Calculated properties

OFR2 gives LaHf2Al4 (I4/mmm) a density of states N(E) averaged over approximately EF ± 0.2 eV of 0.893 states/eV per atom.

r2SCAN meta-GGA gives MgY3O (Pm-3m) a compression modulus of 73 GPa.

HSEsol gives VWMo2Si8 (Pmmm) a density of states N(E) averaged over approximately EF ± 0.4 eV of 0.208 states/eV per atom.

r2SCAN meta-GGA gives Sc3Ru2Rh (P-3m1) a density of states N(E) averaged over approximately EF ± 0.4 eV of 0.537 states/eV per atom.

PET-OMAD-S (machine-learned potential) gives cubic potassium tantalum oxide (initial space group P4mm) a total-energy difference E − E_Pm-3m of 0.00 meV/atom.

r2SCAN meta-GGA gives Cu2HfS3 (C2/m) a lowest zone-center optical phonon frequency (negative if imaginary) of -35.90 cm-1.

r2SCAN meta-GGA predicts that K2AgSbO4 (I-4) (-2% biaxial strain in the (001) plane) (remark: doubtful) has an orientationally averaged electronic relative permittivity εr,∞ of 3.305 and a directionally averaged long-wavelength refractive index of 1.818.

r2SCAN meta-GGA predicts that MgNbZnNi (F-43m) has a λe-ph of 0.680 and a mean free path of electrons at room temperature of 2.438 nm.

HISS predicts that HfFe5 (F-43m) (at 5 GPa) has a volume per atom of 13 A^3/atom.

DFT-LDA predicts that ScZr2ZnN (P4/mmm) has a volume per atom of 16 A^3/atom.

MACE-MPA-0 (machine-learned potential) gives Pd3Si (Pm-3m) a compression modulus of 185 GPa.

r2SCAN+rVV10 gives iron tetrafluoride (Cmmm) (uniaxial strain ε = +0.75% along [100]) (remark: not the ground state; doubtful: two programs disagree under rVV10) a volume per atom of 12 A^3/atom.